Calculated properties

According to PBEsol, SnCdO3 (C2/m) (+1% biaxial strain in the (010) plane) (remark: doubtful) has a hole effective mass (harmonic mean over directions) of 4.118 m₀.
At the vdW-DF-cx level, AlGaB2N4 (Amm2) (+2% uniaxial strain along [100], other dimensions held) (remark: doubtful) shows a hole effective mass (harmonic mean over directions) of 0.679 m₀.
According to r2SCAN, Ti2Pb3O7 (I4/mmm) has a hole effective mass (harmonic mean over directions) of 0.481 m₀.
At the LDA level, Zr2HgCdS6 (R32) (-1.6% biaxial strain in the (0001) plane) (remark: doubtful) shows a hole effective mass (harmonic mean over directions) of 0.600 m₀.